DFT results

Formula & Space group & System & Functional & Result \\
\hline
monoclinic Cr1 Te4 V1 & P2$_{1}$/m, #11 & - & r2SCAN+rVV10 & calculated minimum direct band gap 0.19 eV \\
monoclinic Na1 O6 V3 & P2$_{1}$/c, #14 & - & r²SCAN & volumetric mass density 4.39 g cm⁻³; ΔE vs. competing phases 18 meV/atom; cohesive energy 5.80 eV per atom \\
monoclinic B2 H2 O5 Sr1 & P2$_{1}$, #4 & - & HSE & calculated minimum direct band gap 7.20 eV \\
triclinic Sb4 Sr5 V1 & P1, #1 & - & r²SCAN & largest site-resolved magnetic moment 1.68 μB; magnitude of the spin polarization at the Fermi level 21 % \\
triclinic O6 Ru1 V1 Y1 & P$\bar{1}$, #2 & - & r²SCAN & volumetric mass density 5.10 g cm⁻³; ΔE vs. competing phases 122 meV/atom; cohesive energy 6.04 eV per atom \\
orthorhombic Ni1 W3 & Pbcm, #57 & - & r²SCAN & atomic volume 15 Å^3/atom \\
rhombohedral As2 Sn3 & R$\bar{3}$m, #166 & treated as non-magnetic & r2SCAN+rVV10 & enthalpy of formation 0.0 eV per atom \\
tetragonal Co1 Mo12 O48 Si3 Zn5 & I$\bar{4}$, #82 & - & r2SCAN+U & calculated minimum direct band gap 3.41 eV \\